Calculated properties

DFT (PBE) predicts that Sc3In2GaN6 (scandium indium gallium nitride) (C2/m) (remark: doubtful: the cell and its end members may not have kept one structure) has a ΔE_mix vs. P4/mmm ScInN2 and P4/mmm ScGaN2 of 3.268 meV per atom.